Computed values

When Zn4Si3GeO12 (space group P-1) is calculated with MACE-MPA-0 (machine-learned potential), the shear modulus (Hill average) is 119.4 GPa, the Young's modulus (Hill average) is 303.2 GPa, the highest zone-centre vibration of the computed cell is 772.0 cm⁻¹, the energy of mixing from ZnGeO3 and ZnSiO3 in the Pnma structure is 4.537 meV/atom, the Poisson's ratio (Hill average) is 0.270 and the longitudinal speed of sound in a polycrystal is 8.145 km/s.
When SnAg4 (space group I4/m) is calculated with PET-MAD-S 1.6 (machine-learned potential), the shear modulus (Hill average) is 15.10 GPa, the Young's modulus (Hill average) is 42.49 GPa, the elastic constant C11 is 94.60 GPa, the elastic constant C12 is 66.53 GPa, the elastic constant C13 is 68.27 GPa and the elastic constant C33 is 89.72 GPa.
When GaHf3N (space group Cmcm) is calculated with PET-OMAD-S (machine-learned potential), the shear modulus (Hill average) is 83.50 GPa, the Young's modulus (Hill average) is 210.4 GPa, the Poisson's ratio (Hill average) is 0.260, the longitudinal speed of sound in a polycrystal is 4.485 km/s, the transverse speed of sound in a polycrystal is 2.554 km/s and the elastic Debye temperature is 334.9 K.
We ran PET-MAD-S 1.6 (machine-learned potential) on Sr4S3 (space group R-3m) and found that its shear modulus (Hill average) is 22.37 GPa, its Young's modulus (Hill average) is 55.72 GPa, its elastic constant C11 is 71.27 GPa, its elastic constant C12 is 21.62 GPa, its elastic constant C13 is 18.96 GPa and its elastic constant C33 is 67.38 GPa.
We ran PET-MAD-S 1.6 (machine-learned potential) on Hf3Zr3In8 (space group Amm2) and found that its shear modulus (Hill average) is 46.36 GPa, its Young's modulus (Hill average) is 116.8 GPa, its highest zone-centre vibration of the computed cell is 209.8 cm⁻¹, its energy of mixing from Hf3In4 and Zr3In4 in the P4/mbm structure is 0.533 meV/atom, its Poisson's ratio (Hill average) is 0.259 and its longitudinal speed of sound in a polycrystal is 4.037 km/s.
When Al3CuTi2 (space group P63/mmc) is calculated with SevenNet-0 (machine-learned potential), the shear modulus (Hill average) is 49.37 GPa, the Young's modulus (Hill average) is 130.4 GPa, the elastic constant C11 is 201.2 GPa, the elastic constant C12 is 91.62 GPa, the elastic constant C13 is 82.34 GPa and the elastic constant C33 is 181.5 GPa.
When SrBaSi (space group Pnma) is calculated with PET-OMat-S+D3(BJ) (machine-learned potential), the shear modulus (Hill average) is 17.46 GPa, the Young's modulus (Hill average) is 43.57 GPa, the Poisson's ratio (Hill average) is 0.248, the longitudinal speed of sound in a polycrystal is 3.591 km/s, the transverse speed of sound in a polycrystal is 2.079 km/s and the elastic Debye temperature is 210.7 K.
We ran PET-OMat-S (machine-learned potential) on Cs2Zn2STe2 (space group C2/m) and found that its shear modulus (Hill average) is 9.68 GPa, its Young's modulus (Hill average) is 24.32 GPa, its Poisson's ratio (Hill average) is 0.257, its longitudinal speed of sound in a polycrystal is 2.542 km/s, its transverse speed of sound in a polycrystal is 1.455 km/s and its elastic Debye temperature is 146.4 K.